Simulation summary

Task: estimate the r2SCAN meta-GGA result for Sc6Co7Al16 (Fm-3m) (remark: metallic, and in good metals electrons carry most of the heat).
Answer: bulk over shear modulus 1.46, longitudinal sound speed 7.64 km/s, transverse sound speed 4.57 km/s, mean sound speed 5.06 km/s, Debye temperature 613 K and minimum lattice thermal conductivity 1.5 W/(m K)

Q: What does r2SCAN meta-GGA give for GaLaOS2 (Pbcm)?
A: The bulk over shear modulus is 2.14, the longitudinal sound speed is 5.17 km/s, the transverse sound speed is 2.77 km/s, the mean sound speed is 3.10 km/s, the Debye temperature is 348 K and the minimum lattice thermal conductivity is 0.85 W/(m K).

Task: estimate the r2SCAN meta-GGA result for ordered LaSn2.5Ge0.5 (I4mm) (remark: metallic, and in good metals electrons carry most of the heat).
Answer: bulk over shear modulus 1.97, longitudinal sound speed 3.46 km/s, transverse sound speed 1.90 km/s, mean sound speed 2.12 km/s, Debye temperature 210 K and minimum lattice thermal conductivity 0.45 W/(m K)

Task: estimate the r2SCAN+rVV10 result for C10H11ClN2O2S (P-1).
Answer: bulk over shear modulus 2.16, longitudinal sound speed 3.56 km/s, transverse sound speed 1.90 km/s, mean sound speed 2.13 km/s, Debye temperature 291 K and minimum lattice thermal conductivity 0.87 W/(m K)

Q: What does r2SCAN+rVV10 give for Ni2MnS6 (C2/m)?
A: The bulk over shear modulus is 1.81, the longitudinal sound speed is 4.38 km/s, the transverse sound speed is 2.47 km/s, the mean sound speed is 2.75 km/s, the Debye temperature is 315 K and the minimum lattice thermal conductivity is 0.77 W/(m K).

Q: What does r2SCAN meta-GGA give for Au2Mg6Pd (P-3m1) (remark: metallic, and in good metals electrons carry most of the heat)?
A: The bulk over shear modulus is 2.67, the longitudinal sound speed is 3.92 km/s, the transverse sound speed is 1.96 km/s, the mean sound speed is 2.19 km/s, the Debye temperature is 248 K and the minimum lattice thermal conductivity is 0.63 W/(m K).

Task: estimate the r2SCAN+rVV10 result for C14H9BrOS (P2_1).
Answer: bulk over shear modulus 1.96, longitudinal sound speed 3.41 km/s, transverse sound speed 1.88 km/s, mean sound speed 2.09 km/s, Debye temperature 285 K and minimum lattice thermal conductivity 0.83 W/(m K)

Task: estimate the r2SCAN meta-GGA result for InNi2Sc2 (Cmmm) (remark: metallic, and in good metals electrons carry most of the heat).
Answer: bulk over shear modulus 2.49, longitudinal sound speed 4.96 km/s, transverse sound speed 2.54 km/s, mean sound speed 2.84 km/s, Debye temperature 327 K and minimum lattice thermal conductivity 0.83 W/(m K)